Calculated properties

Formula; Space group; Method; States at the Fermi level [per eV per atom]
Nb13Rh3; Amm2; r²SCAN; 0.75
MgTi₂; I4/mmm, no. 139; r²SCAN; 0.48
Nb₂RuZr; Immm, no. 71; r²SCAN; 0.52
RhSb₂Zr₆; P-62m, no. 189; r²SCAN; 0.63
ordered Hf₀.₅Ti₀.₅Au; P4mm, no. 99; r²SCAN; 0.51
Co₃GeSi₂; P6/mmm, no. 191; r²SCAN; 0.29
GaN₂SV₄; P-6m2, no. 187; r²SCAN; 0.67
CrEuO₄; I4₁/amd, no. 141; r²SCAN; 0.58